DFT results

At the r2SCAN level, YNiAl2 (Cmcm) shows a ΔE_f of -0.68 eV/atom.
According to r2SCAN+rVV10, SbClF6 (11-1) (C2/m) has a surface energy per unit area of 0.12 J/m2.
At the PBEsol level, Co2P (Fm-3m) shows a compression modulus of 249 GPa.
At the r2SCAN level, LiPtGa (10-12) (P6_3/mmc) shows a surface energy per unit area of 0.99 J/m2.
According to r2SCAN+U, Mn6Ti5Ge7O30 (P-1) has a computed electronic band gap E_g with SOC included of 2.19 eV.
According to r2SCAN, Cu6AlSi (P-6m2) has a net magnetic moment μ of 0.00 μ_B/atom.
According to r2SCAN, Li2BaW2O8 (10-1) (C2/c) has a surface energy per unit area of 0.40 J/m2.
According to HSE06 with spin-orbit coupling where it matters, over all directions, InSI (R3m) has an electron effective mass m* of 0.43 mₑ.
At the r2SCAN+rVV10 with the gap of HSE06, with independent particles level, Li4In7AlGe4Sb4 (R3m) (gap: HSE06, wavelength: 365, period: 100, width: 30, height: 200) shows a refractive index n of the film at 365 nm of 4.05 and a k (film, λ = 365 nm) of 2.60.
According to r2SCAN+rVV10, the (11-20) surface of ZnAlSbTe (R3m) has an ionisation energy of 5.23 eV.
According to r2SCAN, NiCu4Al5 (100) (C2/m) (without spin polarization) has a surface energy per unit area of 1.75 J/m2.
At the r2SCAN level, Al2SiO5 (R32) shows a shear modulus of 98 GPa and a modulus of elasticity of 251 GPa. Experiment gives Al2SiO5 (sillimanite, Pnma) a shear modulus of 91.5 GPa (single crystal, 298 K, isotropic aggregate value) and a Young's modulus of 235.9 GPa.
At the DD-r2SCANH with spin-orbit coupling level, Ca2Pt3O8 (R-3m) shows a computed bandgap of 3.41 eV.
At the r2SCAN level, AlAsO4 (Cmmm) (temperature: 300) shows a c-axis lattice thermal conductivity at 300 K from the Boltzmann transport equation with r2SCAN of 69.00 W/mK.
According to r2SCAN+rVV10, BaSn5S6 (P21) has an atomic volume of 25.5 A^3/atom.
At the HSE06 level, SnWO4 (C2/c) shows a computed lowest direct bandgap of 3.49 eV and a computed electronic band gap E_g with SOC included of 3.40 eV. In the lab, SnWO4 (β (cubic), P213) shows a band gap of 2.7 eV (direct, approximate). In the lab, SnWO4 (β, cubic, P213) shows a band gap of 2.6 eV.